Calculated properties

TaFe2B4 in Immm was studied in r²SCAN, where its DOS near EF (about ±0.2 eV) equals 0.359 states/eV per atom, its degree of spin polarisation around EF equals -47.62 % and its highest spin moment of any atom equals 1.333 μ_B.
Within r²SCAN, AlScSi2 in No. 164 (lattice fixed to that of LaAlSi2) (remark: doubtful) is found to have a DOS near EF (about ±0.2 eV) of 0.315 states/eV per atom.
Within r²SCAN, MoTi4 in No. 87 (+0.5% [100] uniaxial strain) is found to have a DOS near EF (about ±0.2 eV) of 1.482 states/eV per atom, an energy relative to the unstrained structure of -0.141 meV atom⁻¹ and a stress along the uniaxial loading direction (positive for tension) of 0.008 GPa.
Within LDA, AlCu2Pt2Co in No. 42 is found to have a DOS near EF (about ±0.2 eV) of 0.855 states/eV per atom, a degree of spin polarisation around EF of -28.41 % and a highest spin moment of any atom of 0.935 μ_B.
AlPt2Pd2 in No. 139 (+3% [100] uniaxial strain, lateral dimensions fixed) was studied in LDA, where its DOS near EF (about ±0.2 eV) equals 1.035 states/eV per atom.
Within PBEsol+D3(BJ)-ATM, AlHg7 in No. 225 (lattice fixed to that of Au7Al) (remark: doubtful) is found to have a DOS near EF (about ±0.2 eV) of 0.260 states/eV per atom.
Ti2Sr2Sb2OF2 in No. 139 (+2% biaxial strain parallel to (001)) was studied in LDA+SOC, where its DOS near EF (about ±0.2 eV) equals 0.457 states/eV per atom.
Within PBEsol, Ni4PtCo2Mn in No. 123 is found to have a DOS near EF (about ±0.2 eV) of 1.398 states/eV per atom, a degree of spin polarisation around EF of -35.30 %, a highest spin moment of any atom of 2.884 μ_B, a local orbital moment on the most magnetic species of 0.013 μ_B, a Voigt–Reuss–Hill shear modulus of 103.4 GPa and an aggregate Young's modulus Y (VRH) of 266.7 GPa.
Within LDA, HgPbSe2 in No. 123 is found to have a DOS near EF (about ±0.2 eV) of 0.315 states/eV per atom and an average Fermi velocity of 5.771 10⁵ m/s.
Au2MnSc in No. 123 was studied in MS1 (remark: not the ground state), where its DOS near EF (about ±0.2 eV) equals 0.571 states/eV per atom, its average Fermi velocity equals 6.187 10⁵ m/s, its degree of spin polarisation around EF equals 0.39 % and its highest spin moment of any atom equals 4.196 μ_B.
Within r²SCAN, VPSe in Immm is found to have a DOS near EF (about ±0.2 eV) of 0.389 states/eV per atom, a degree of spin polarisation around EF of 53.61 % and a highest spin moment of any atom of 0.914 μ_B.
Within HSE03, AlGaPd2Co2Ti2 in No. 115 (lattice fixed to that of Mn2Co2Pd2GaAl) is found to have a DOS near EF (about ±0.2 eV) of 0.231 states/eV per atom, a degree of spin polarisation around EF of 60.19 % and a highest spin moment of any atom of 1.859 μ_B.